Computed values

We ran r2SCAN+rVV10 on a neutral Nb-on-Al antisite in Nb2V3Al (R-3m) (24-atom cell, from the pure elements) (remark: doubtful: it includes the strain energy of another functional's geometry) and found that its E$_{f}$ is 1.21 eV.

When a neutral Zn antisite on the Cd site (site 1 of 2) in monoclinic Cd2 Mg1 S6 Zn3 (Cm) (relative to the pure elements, supercell of 36 atoms) is calculated with r2SCAN+rVV10 (remark: doubtful: it includes the strain energy of another functional's geometry), the E$_{f}$ is -0.35 eV.

When a neutral Zr antisite on the Bi site (site 2 of 2) in rhombohedral Bi2 Ca1 O6 Zr1 (R3) (relative to the pure elements, supercell of 30 atoms) is calculated with r2SCAN+rVV10, the E$_{f}$ is -5.32 eV.

We ran DFT-r2SCAN on a neutral vacancy on the Si sublattice (8-fold site) in trigonal Si5 Sr3 (P31m) (48-atom cell, Si-rich growth conditions) and found that its E$_{f}$ is 0.73 eV.

When a neutral interstitial F atom in monoclinic As2 Ga7 P3 Sb2 (Cm) (relative to the pure elements, supercell of 42 atoms) is calculated with SevenNet-0 (machine-learned potential), the E$_{f}$ is -1.85 eV.

When a neutral Sc-on-Sn antisite in MgSc2Sn (P4/mmm) (32-atom cell, from the pure elements) is calculated with OFR2 (remark: doubtful: it includes the strain energy of another functional's geometry), the E$_{f}$ is 2.44 eV.

When a neutral vacancy on the Fe sublattice in tetragonal Al1 Fe2 Ta1 (P4/mmm) (relative to the pure elements, supercell of 32 atoms) is calculated with r2SCAN+rVV10, the E$_{f}$ is 1.40 eV.

When a neutral Pt antisite on the Ni site (14-fold site) in tetragonal Al5 Ni2 Pt2 Ru1 (P4mm) (relative to the pure elements, supercell of 40 atoms) is calculated with DFT-HSE06 (remark: doubtful: it includes the strain energy of another functional's geometry), the E$_{f}$ is -0.96 eV.

When a neutral Mo vacancy in Mo6PtGa (Pm-3) (32-atom cell, from the pure elements) is calculated with r2SCAN+D3(BJ)-ATM, the E$_{f}$ is 3.00 eV.

We ran DFT-HSE06 on a neutral vacancy on the Ga sublattice (4-fold site) in tetragonal Ga2 Ni1 Pt1 Sr1 (P4/nmm) (relative to the pure elements, supercell of 30 atoms) (remark: doubtful: it includes the strain energy of another functional's geometry) and found that its E$_{f}$ is 1.72 eV.

We ran DFT-r2SCAN on a neutral U vacancy in UOTe (P4/nmm) (24-atom cell, from the pure elements) (remark: doubtful: it includes the strain energy of another functional's geometry) and found that its E$_{f}$ is 4.20 eV.

When a neutral vacancy on the Cs sublattice in monoclinic ordered Cs$_{0.5}$K$_{0.5}$InI$_{2}$ (P2/m) (relative to the pure elements, supercell of 32 atoms) is calculated with SevenNet-l3i5 (machine-learned potential), the E$_{f}$ is 2.32 eV.

When a neutral vacancy on the C sublattice in hexagonal C1 N4 Ta5 (P$\bar{6}$m2) (relative to the pure elements, supercell of 40 atoms) is calculated with TPSS (remark: doubtful: it includes the strain energy of another functional's geometry), the E$_{f}$ is 2.32 eV.

We ran PET-MAD-S 1.6 (machine-learned potential) on a neutral vacancy on the Zn sublattice in monoclinic La5 Pd5 Zn2 (C2/m) (relative to the pure elements, supercell of 36 atoms) and found that its E$_{f}$ is 0.77 eV.

When a neutral vacancy on the Ga sublattice (site 1 of 2) in rhombohedral Al6 Ga3 Zn2 (R$\bar{3}$m) (relative to the pure elements, supercell of 44 atoms) is calculated with PET-MAD-S 1.6 (machine-learned potential), the E$_{f}$ is 0.07 eV.

When a neutral vacancy on the Sb sublattice (9-fold site) in tetragonal Ga1 Sb3 Zr2 (P$\bar{4}$m2) (relative to the pure elements, supercell of 24 atoms) is calculated with SCAN+rVV10 (remark: doubtful: it includes the strain energy of another functional's geometry), the E$_{f}$ is 3.08 eV.

We ran r2SCAN+rVV10 on a neutral vacancy on the N sublattice (site 4 of 5) in monoclinic ordered Hf$_{0.75}$Ti$_{0.25}$N (C2/m) (relative to the pure elements, supercell of 48 atoms) (remark: doubtful: it includes the strain energy of another functional's geometry) and found that its E$_{f}$ is 3.57 eV.

When a neutral C self-interstitial in tetragonal B2 C1 Pt2 Y1 (I4/mmm) (relative to the pure elements, supercell of 30 atoms) is calculated with SCAN (remark: doubtful: it includes the strain energy of another functional's geometry), the E$_{f}$ is 2.74 eV.

We ran DFT-HSE06 on a neutral C self-interstitial in monoclinic C8 Nb3 Ta4 V1 (P2/m) (relative to the pure elements, supercell of 32 atoms) (remark: doubtful: it includes the strain energy of another functional's geometry) and found that its E$_{f}$ is 3.95 eV.

We ran DFT-HSE06 on a neutral interstitial C atom in tetragonal Ga2 Nb5 Sb1 (I4/mcm) (relative to the pure elements, supercell of 32 atoms) (remark: doubtful: it includes the strain energy of another functional's geometry) and found that its E$_{f}$ is 0.44 eV.

We ran DFT-HSE06 on a neutral Ge antisite on the Mn site (site 2 of 3) in orthorhombic Co6 Ge1 Mn5 (Immm) (relative to the pure elements, supercell of 24 atoms) (remark: doubtful: it includes the strain energy of another functional's geometry) and found that its E$_{f}$ is -0.85 eV.

We ran r2SCAN+SOC on a neutral Ag self-interstitial in tetragonal ordered SrAg$_{2}$In$_{1.5}$Al$_{0.5}$ (P$\bar{4}$m2) (relative to the pure elements, supercell of 30 atoms) (remark: doubtful: it includes the strain energy of another functional's geometry) and found that its E$_{f}$ is 1.05 eV.

When a neutral Zn vacancy (site 2 of 2) in CaAu6Zn6 (C2/m) (26-atom cell, from the pure elements) is calculated with DFT (LDA) (remark: doubtful: it includes the strain energy of another functional's geometry), the E$_{f}$ is 1.89 eV.

When a neutral vacancy on the Ga sublattice in monoclinic Ca2 Ga1 Pt2 Sn3 (Cm) (relative to the pure elements, supercell of 32 atoms) is calculated with DFT-PBEsol, the E$_{f}$ is 1.25 eV.